First-principles data

Crystal; Method; Remark; log10(kf/s⁻¹) at 200 °C; log10(kf/s⁻¹) at 300 °C; log10(kf/s⁻¹) at 400 °C; 300 °C reverse rate constant, log10(k/s⁻¹)
reaction cyclo[C(CH(CH)(CH2))CCHC(CH3)(O)CCH]* → CH3C(O)CCHC(CCH)CH(CH)CH2* on Ru(10-15); harmonic transition-state theory on rev-vdW-DF2; this method missed its lab check on barriers; 3.2; 5.1; 6.4; -0.8